Computed values

rev-vdW-DF2 run on SiH3SiH(ads) on Si-terminated WSi2(112), tetragonal phase finished: net Bader charge on the adsorbate = 0.17 e, work function change on adsorption (one adsorbate per 1.24 nm²) = -0.02 eV, highest harmonic wavenumber of the adsorbate = 2152 cm-1
RPBE//r2SCAN+rVV10 run on clean InP(110) surface after uptake of 12.2 Cl atoms/nm², removal of one surface atom as PCl3(g), surface unit cell of 1.47 nm² (remark: not checked against measurements; a rebuilt layer, which a real surface needn't reach; an upper bound) finished: removal energy (at the easiest site found, with any ligands taken from the surface) = 0.35 eV
RPBE-D3//r2SCAN+rVV10 run on AlMe2Cl adsorbed on fluorinated anatase TiO2(001), with 4.7 terminal F per nm², undissociated, 0.78 molecules/nm² (remark: not checked against measurements; the real surface's reconstruction is left out) finished: adsorption energy (against half a free [AlMe2Cl]2 molecule) = -0.58 eV
DD-r2SCAN run on orthorhombic N2OSi2 (Cmc2_1), carbon replacing nitrogen (C(N)), ground-state configuration in each charge state (remark: not checked against measurements) finished: lowest principal value of the elastic dipole (positive if it expands the crystal) (charge -1, Fermi level at the valence band top) = 3.3 eV, middle principal value of the elastic dipole (positive if it expands the crystal) (charge -1, Fermi level at the valence band top) = 7.5 eV, highest principal value of the elastic dipole (positive if it expands the crystal) (charge -1, Fermi level at the valence band top) = 9.4 eV
ωB97M-V/SMD//B3LYP-D4 run on scission by aqueous HF2⁻ of the Ge–N bond in a Ge(OH)3-NHGe(OH)3 cluster modeling the oxidized surface of germanium nitride, microsolvated by 3 extra waters, 1 mol/L etchant, associative route (remark: this method missed its lab check) finished: gas-phase electronic part of the Gibbs energy barrier at 25 °C = 19.3 kJ/mol, continuum solvation part of the Gibbs energy barrier at 25 °C = 12.0 kJ/mol, zero-point part of the Gibbs energy barrier at 25 °C = -4.3 kJ/mol, thermal enthalpy part of the Gibbs energy barrier at 25 °C = -0.8 kJ/mol, entropic (-TΔS) part of the Gibbs energy barrier at 25 °C = 1.5 kJ/mol
rev-vdW-DF2 run on orthorhombic Rh2Si (Pnma), (102) facet, outer planes as cut: Rh/Rh/Rh/Rh at depths of 0.0/0.1/0.3/0.7 Å, axes: 5.5 × 3.9 × 7.4 Å (remark: not checked against measurements) finished: work function = 4.9 eV
hybrid DFT (HSE06) run on alpha-Al2O3 (R-3c), phosphorus replacing oxygen (P(O)), charge 0, spin 1/2, about C2 symmetry, nucleus: Al with 5 O at 1.78 to 2.12 Å and 1 P at 2.12 Å, 2.12 Å from the atom with the most spin, mean of 2 alike (remark: the isotropic part lacks core polarization) finished: isotropic ²⁷Al hyperfine coupling a = -22.7 MHz, axial ²⁷Al hyperfine coupling b (A∥ = a + 2b) = 1.06 MHz
ωB97M-V/C-PCM//B3LYP-D4 run on aqueous cleavage of the Si-N bond of Si(SiH3)(NH2)2-NHSiH3 (a cluster model of silicon-rich nitride) by OH⁻, microsolvated by 3 extra waters, 1 mol/L etchant, associative route (remark: this method missed its lab check; the change with temperature is unreliable; ωB97M-V's Si-N barriers are far below those from measured etch rates) finished: log10 of the Eyring rate per bond in s⁻¹ (80 °C, 1 mol/L of etchant) = 2.9